GaSn2Bi (P4/mmm, tetragonal)
functional: HSE06
calculated bandgap energy: 0.00 eV

RbHCl2 (R-3m, rhombohedral)
functional: r²SCAN+rVV10
energy spacing of the two uppermost valence bands: 0.00 eV

Au6InSb (P4/mmm, tetragonal)
functional: r2SCAN
interband ε2 at 0.5 eV: 111
interband ε2 at 0.75 eV: 70
interband ε2 at 1 eV: 49
interband ε2 at 1.25 eV: 40
interband ε2 at 1.5 eV: 33
interband ε2 at 2 eV: 17

Ca3Cr3(PO4)4 (P-1, triclinic)
functional: r²SCAN+U
elastic tensor component C11: 181 GPa
elastic tensor component C12: 46.6 GPa
elastic tensor component C13: 46.9 GPa
elastic tensor component C22: 117 GPa
elastic tensor component C23: 53.4 GPa
elastic tensor component C33: 128 GPa

SrBr2·6H2O (P321, trigonal)
functional: r²SCAN+rVV10
nearest-neighbour bond length d(O–H): 0.97 Å
nearest-neighbour bond length d(H–Br): 2.37 Å
nearest-neighbour bond length d(Sr–O): 2.55 Å

Zr4PdCu3 (Cm, monoclinic)
functional: r2SCAN
average Bader volume of Zr: 16.0 Å³
average Bader volume of Pd: 22.4 Å³
average Bader volume of Cu: 18.7 Å³

NdCuSn (P6_3mc, hexagonal)
functional: r2SCAN
5p orbital population per Sn atom (occupied states): 3.2
tin 5p band centre (filled states only, Fermi level at zero): -2.37 eV

Sr3MgP (Pm-3m, cubic)
functional: r²SCAN+rVV10
cell volume per atom: 41.0 Å^3/atom

C9H14N2O2S (P-1, triclinic)
functional: r²SCAN+rVV10
ΔEf: -0.26 eV per atom

Ta5Mo3 (P4/mmm, tetragonal)
functional: r2SCAN
elastic tensor component C11: 363 GPa
elastic tensor component C12: 154 GPa
elastic tensor component C13: 165 GPa
elastic tensor component C33: 351 GPa
elastic tensor component C44: 44.0 GPa
elastic tensor component C66: 43.5 GPa

Ti3MoC3 (Cmcm, orthorhombic)
functional: r2SCAN
worst-axis ρ0λ: 25.7 ×10⁻¹⁶ Ω m²

C15H23AlSi (P-1, triclinic)
functional: r²SCAN+rVV10
hole mass 14° off [1−10]: 2.1 m_e
hole mass 9° off [111]: 7.0 m_e
hole mass 7° off [11−1]: 12 m_e